First-principles data

According to HSE06 hybrid DFT, Ge4 Mo2 Si2 W1 (#42) has a density of states within about 0.2 eV of the Fermi level of 0.064 states/eV per atom. According to HSE12s, Fe1 Ni1 Zn2(110) (#123) (5.5 Å thick film) has a density of states within about 0.2 eV of the Fermi level of 0.362 states/eV per atom, a spin polarisation near the Fermi level of -23.82 % and a largest spin moment on one atom of 3.362 μB. At the r2SCAN+rVV10 level, Rh1 Ta1 Zr2 (#123) shows a density of states within about 0.2 eV of the Fermi level of 0.782 states/eV per atom and a mean Fermi velocity of 3.895 10⁵ m/s. At the DFT-LDA level, a slab cut parallel to the (001) plane of In1 Zn3 (thickness of about 8 Å, with substitution of the outermost In by Pb) (remark: doubtful) shows a density of states within about 0.2 eV of the Fermi level of 0.202 states/eV per atom. According to HSE06 hybrid DFT, La1 S1 Se1 Y1 (#160) has a density of states within about 0.2 eV of the Fermi level of 0.340 states/eV per atom and a mean Fermi velocity of 5.544 10⁵ m/s. At the r2SCAN meta-GGA level, Zr3RuO (Cmcm) shows a density of states within about 0.2 eV of the Fermi level of 0.513 states/eV per atom, a shear modulus (Hill average) of 69.62 GPa, a Young's modulus (Hill average) of 183.3 GPa, a Poisson's ratio (Hill average) of 0.317, a longitudinal speed of sound in a polycrystal of 5.795 km/s and a transverse speed of sound in a polycrystal of 3.002 km/s. According to HISS, Br4 Cs2 I2 Tc1(100) (#139) (3.9 Å thick film) has a density of states within about 0.2 eV of the Fermi level of 0.625 states/eV per atom. At the r2SCAN+SOC level, Bi4 Se1 Y5(110) (#87) (20.6 Å thick film) shows a density of states within about 0.2 eV of the Fermi level of 0.292 states/eV per atom. At the HISS level, Pt1 Rh3 (#139) shows a density of states within about 0.2 eV of the Fermi level of 0.901 states/eV per atom and a mean Fermi velocity of 5.643 10⁵ m/s. According to HSE06 hybrid DFT, Au1 Ba2 O4 (#139) has a density of states within about 0.2 eV of the Fermi level of 0.053 states/eV per atom. At the HSE06 hybrid DFT level, Al1 Mg2 Zn2(100) (#127) (16.5 Å thick film) shows a density of states within about 0.2 eV of the Fermi level of 0.364 states/eV per atom. At the HSE06 hybrid DFT level, Cu2 Mg4 Y1 (#166) shows a density of states within about 0.2 eV of the Fermi level of 0.281 states/eV per atom. At the r2SCAN meta-GGA level, Mo2 Nb1 W1(100) (#71) (9.5 Å thick film) shows a density of states within about 0.2 eV of the Fermi level of 0.893 states/eV per atom. According to r2SCAN+rVV10, Au1 Ba1 Ni1 Sn2 (#129) (remark: doubtful) has a density of states within about 0.2 eV of the Fermi level of 0.458 states/eV per atom. According to TM, Hf2 Ni1 (#140) has a density of states within about 0.2 eV of the Fermi level of 0.998 states/eV per atom. According to DFT-LDA, Au1 Cu1 Pt4 (#123) has a density of states within about 0.2 eV of the Fermi level of 1.263 states/eV per atom. According to DFT-LDA, Ga2 Mg4 N1(110) (#141) (6.0 Å thick film) has a density of states within about 0.2 eV of the Fermi level of 0.325 states/eV per atom. According to DFT (PBEsol), Co3 Cu3 Ta2(010) (#8) (3.6 Å thick film) has a density of states within about 0.2 eV of the Fermi level of 0.805 states/eV per atom, a spin polarisation near the Fermi level of -40.28 % and a largest spin moment on one atom of 1.319 μB. According to MS-B86bl, Au3 Bi1 In3 Sb2 (#156) (remark: doubtful) has a density of states within about 0.2 eV of the Fermi level of 0.410 states/eV per atom. At the HSE12s level, In1 Pt8(100) (#139) (12.6 Å thick film) shows a density of states within about 0.2 eV of the Fermi level of 0.770 states/eV per atom. At the r2SCAN meta-GGA level, the (100) surface of Sr2NbO4 (I4/mmm) (10.0 Å film) shows a density of states within about 0.2 eV of the Fermi level of 0.382 states/eV per atom. At the r2SCAN meta-GGA level, Ir4 Ni1 W5(110) (#123) (3.9 Å thick film) (remark: doubtful) shows a density of states within about 0.2 eV of the Fermi level of 0.812 states/eV per atom. At the MS0 level, IrRh2Pt (R-3m) shows a density of states within about 0.2 eV of the Fermi level of 1.151 states/eV per atom and a mean Fermi velocity of 4.950 10⁵ m/s. At the HSE06 hybrid DFT level, a (110) film of La2AgCu (about 8 Å thick, with Li for the outermost Ag) shows a density of states within about 0.2 eV of the Fermi level of 0.784 states/eV per atom.